Simulation summary

Formula, Symmetry, System, Theory, Remark, Result
monoclinic calcium manganese fluoride CaMnF6, C2/m, -, vdW-DF-cx, -, magnetization M 0.38 μB/atom
tetragonal Pt2Ni3Al5 intermetallic, P4/mmm, "(110) surface plane, 4.2 Å film", DFT (PBEsol), -, surface energy σ 1.61 J m⁻²
monoclinic yttrium aluminum chloride Y4AlCl5(010) surface, C2/m, 5.6 Å film, DFT (PBEsol), -, work function φ 3.05 eV
CaAuBi, F-43m, "(110) surface, 4.8 Å film", HSE12s, -, electron affinity χ 3.16 eV
Y5Cu4Ga, P4/mmm, "(110) surface, 4.9 Å film", DFT-LDA, doubtful, density of states within about 0.2 eV of the Fermi energy 1.206 states/eV per atom
ferroelectric LiNbO3, R3c, "Ga substituting for Nb, 1 in 8", r2SCAN meta-GGA, -, unit-cell edge length a 5.108 angstrom; lattice parameter c 13.94 angstrom; mean dopant-site bond length (CN = 6) 1.978 angstrom; relative change in volume per atom -0.483 %
orthorhombic astatine, Cmce, "sheet, 3 layers", PBEsol+D3(BJ), -, VBM depth below vacuum 5.74 eV
tetragonal CaPd2In7 intermetallic, I4/mmm, -, rev-vdW-DF2, -, density of states within about 0.2 eV of the Fermi energy 0.356 states/eV per atom